Compound & System & Functional & Remark & Transition-state energy relative to an isolated neutral dangling bond, gas-phase H$_2$ and a hole at the valence-band maximum of Si$_{0.25}$Ge$_{0.75}$ [eV] & E$_{FS}$ relative to isolated DB⁰ + H$_2$(g) + h⁺ at the Si$_{0.25}$Ge$_{0.75}$ VBM [eV] \\
\hline
Ge dangling bond backed by two Si and one Ge near the interface of SiO$_2$ on relaxed Si$_{0.25}$Ge$_{0.75}$(001) & 1.4 Å into the Si0.25Ge0.75 from interface 1, total charge +1, reaction: Ge-H + H on an anion → bare Ge + H2 & HISS & one path at one site in one model; the same calculation in HSE06 missed its lab check & 0.48 & 0.03 \\